Compound & Symmetry & Case & Method & Remark & Theoretical bandgap energy [eV] & expt. \\
\hline
Na3As-type Li3P & - & at 3 gigapascals & HSE06@PBE & - & 1.22 & - \\
LuGeNO2 & Imma & on the lattice of LaGeNO2 & optB88-vdW & - & 0.68 & - \\
In4NSbAs2 & Pm, No. 6 & - & hybrid DFT (HSE06) & - & 0.00 & - \\
ZnTiMg & P4/nmm, No. 129 & - & HISS+SOC & - & 0.00 & - \\
MoWTaHf & Cmm2, No. 35 & - & DFT (PBEsol) & - & 0.00 & - \\
In4SrBa3N4 & I4mm, No. 107 & - & DFT (PBEsol) & - & 0.00 & - \\
WTi & Pmm2, No. 25 & - & rev-vdW-DF2 & - & 0.00 & - \\
Ag3ZnPt4La2 & C222, No. 21 & under biaxial strain of +1% in the (100) plane & optB86b-vdW & - & 0.00 & - \\
Au2ZnIn2Se4S & Cm & - & HSE12s+SOC & - & 0.37 & - \\
VMg3O4 & P2/c, No. 13 & under biaxial strain of -1.2% in the (100) plane & r²SCAN0 & - & 4.86 & - \\
BaCu2SiSe2Te2 & C2 & - & hybrid DFT (HSE06) & - & 1.86 & - \\
LuYO3 & R32, No. 155 & lattice parameters set to YScO3 values & DFT (PBEsol) & - & 4.32 & - \\
SnNiO3 & R-3, No. 148 & -2.25% axial strain in the [11-20] direction & r²SCAN+rVV10 & - & 1.90 & - \\
Ba2SiS4 & Ama2, No. 40 & lattice parameters set to Sr2SiS4 values & hybrid DFT (HSE06) & - & 4.00 & - \\
SnBaTe2 & R-3m, No. 166 & - & hybrid DFT (HSE06) & - & 1.81 & - \\
α-cristobalite-like CO2 & P41212 & - & DD-RSH-CAM & - & 11.65 & - \\
LaSeBr & P4/nmm, No. 129 & - & HSE06+D3 & - & 1.58 & - \\
InIr2Ta & I4/mmm, No. 139 & - & HISS & - & 0.00 & - \\
Cd6STe5 & P-3m1, No. 164 & - & HISS+SOC & - & 0.00 & - \\
BiSbO3 & Pna21, No. 33 & +1.5% axial strain in the [100] direction & DFT (r2SCAN) & - & 2.84 & - \\
BiLi2Rb4Sb & Amm2, No. 38 & -3% axial strain in the [001] direction & hybrid DFT (HSE06) & - & 1.08 & - \\
brookite (TiO2) & - & +1.6% uniaxial deformation along [001], cell otherwise fixed & M05-2X & - & 7.38 & unstrained TiO2 (brookite, Pbca): band gap = 3.0 eV \\
Al6CuRh & P4/mmm, No. 123 & - & HISS+SOC & - & 0.00 & - \\
PdPt5 & Cmmm, No. 65 & [001], [100] shear strain component = +4.5% & r²SCAN+D3(BJ) & - & 0.00 & - \\
Sr2Au2SSeF2 & P4mm & - & PBEsol0+SOC & - & 1.85 & - \\
W4TaAl & Cmmm, No. 65 & - & DFT (r2SCAN) & - & 0.00 & - \\
Al3PtRhRu & Amm2, No. 38 & under biaxial strain of +3% in the (001) plane & HSE12 & - & 0.00 & - \\
Co2TiGe & Fm-3m, No. 225 & (110) in-plane biaxial strain of +2%, no out-of-plane cell relaxation & DFT (PBEsol) & - & 0.00 & - \\
CuRbTe & P-6m2, No. 187 & - & GW (G0W0 from PBEsol) & - & 1.25 & - \\
ZnPb2SeTe2 & I-4m2, No. 119 & - & HISS & - & 1.11 & - \\
Al2PSb & R3m, No. 160 & under biaxial strain of -1.2% in the (0001) plane & hybrid DFT (HSE06) & - & 0.98 & - \\
NiIrMnV & Pmmm, No. 47 & +2% axial strain in the [100] direction & optB88-vdW & doubtful & 0.00 & - \\